[HSEsol] In-Au-Sn compound InAuSn [#216]: c44 = 19.81 GPa, isotropic Poisson ratio (VRH) = 0.385, polycrystalline longitudinal sound velocity = 3.235 km/s, aggregate shear-wave velocity VS = 1.398 km/s, θD^el = 164.0 K
[MACE-MPA-0 (machine-learned potential)] nickel palladium carbide (Ni3PdC) [#221]: volume per atom = 10.9 Å³ per atom
[HISS] Sc2Zn3Al [Cm]: volume per atom = 17.8 Å³ per atom
[MACE-MPA-0 (machine-learned potential)] yttrium gallium selenide (YGaSe2) [#6]: bulk modulus B = 60 GPa
[LDA] Pb2SnGeP4 [I-4]: formation energy = 0.15 eV per atom
[rVV10] GeAs2Te4 [#166], +1.2% biaxial strain parallel to (0001): min. optical phonon freq. at Γ (imag. as negative) = -79.44 1/cm
[DD-RSH-CAM] KAgF6 [R-3m], at 3 GPa: calculated minimum vertical band gap = 6.042 eV
[r2SCAN] Y-Zr-Li compound YZrLi2 [#225], in the YZrZn2 lattice: electron-phonon coupling constant λ = 0.601, mean free path of electrons at 300 K = 2.269 nm
[PBEsol] cesium aluminum telluride (CsAlTe2) [#40] (remark: doubtful): mh* (harmonic average over directions) = 1.012 m_e
[RPA@r²SCAN] fluorite ZrO2: energy difference ΔE with respect to the Pnma phase = -30.04 meV per atom
[r2SCAN] La-Cu-Ag compound LaCu2Ag3 [#191]: formation energy = -0.10 eV per atom
[mBEEF] barium vanadium nickel antimonide (BaVNiSb2) [#119]: N(E) within ~0.4 eV of EF = 0.558 states/eV per atom, spin polarization ratio near the Fermi energy = 13.90 %, maximum atom-resolved spin moment = 2.184 μB
[HSE06] Sr2AgAuCu2Si4 [C222]: volume per atom = 18.8 Å³ per atom
[HSE06] Sr2Li2CoO2S2 [I4/mmm], +1.5% uniaxial strain along [001]: maximum atom-resolved spin moment = 2.427 μB
[AM05] RbNaMgO2 [C2/c]: average electron effective mass = 0.34 m_e
[LDA] beryllium silver gallium selenide (Be2AgGaSe4) [#121]: calculated band gap = 1.40 eV
[SG4] barium antimonide (BaSb) [#187]: min. optical phonon freq. at Γ (imag. as negative) = 79.66 1/cm
[PBEsol] Sc-Ag-Zn compound Sc3Ag2Zn [#123] (remark: without LO-TO splitting): top zone-centre optical mode = 211 1/cm
[r²SCAN+rVV10] magnesium vanadium telluride (MgV2Te4) [#12] (remark: doubtful: it includes the strain energy of another functional's geometry): formation energy = -0.68 eV per atom
[r2SCAN] strontium osmium iridium selenide (SrOsIrSe6) [#149] (remark: doubtful: it relaxed to a cell whose proportions differ from the given one's by over 8%): volume per atom = 24.6 Å³ per atom
[GW (G0W0 from r²SCAN)] hafnium zirconium titanium oxide (HfZr2TiO8) [#121], +1% biaxial strain parallel to (001): calculated minimum vertical band gap = 5.532 eV
[PBEsol] Ba2InSi3 [Cm]: N(E) within ~0.2 eV of EF = 0.344 states/eV per atom, Drude plasma energy ħω_p averaged over directions = 3.560 eV, ρ × λ (directional average) = 26.45 10⁻¹⁶ Ω m²
[PET-OMat-S (machine-learned potential)] Zn2Ni3In [R-3m]: bulk modulus B = 104 GPa
[SCAN+rVV10] hafnium zinc aluminum carbide (Hf4ZnAlC2) [#187]: N(E) within ~0.2 eV of EF = 0.504 states/eV per atom
[PBEsol] beryllium zinc telluride (BeZnTe2) [#26]: calculated band gap = 1.57 eV
[r2SCAN] MgLaNi2Sb2 [P-3m1] (remark: without LO-TO splitting): top zone-centre optical mode = 251 1/cm
[vdW-DF3-opt1] KHI2 [I4/mcm]: volume per atom = 32.3 Å³ per atom
[r2SCAN] tin germanide (SnGe3) [#8]: average bond length from Ge to its 4 closest atoms = 2.534 Å
[AM05] Sc-Hf-Cu compound ScHf2Cu3 [#123], in the ScHf2Rh3 lattice: N(E) within ~0.2 eV of EF = 1.169 states/eV per atom
[r2SCAN] yttrium lutetium aluminum oxide (Y2LuAlO) [#123] (remark: without LO-TO splitting): top zone-centre optical mode = 419 1/cm
[LMBJ] BaSrAu2P2 [P-3m1]: calculated band gap = 0.00 eV
[r2SCAN] barium scandium bismuth oxide (Ba2ScBiO6) [#148], +2% biaxial strain parallel to (0001), zero out-of-plane strain (remark: without LO-TO splitting): top zone-centre optical mode = 666 1/cm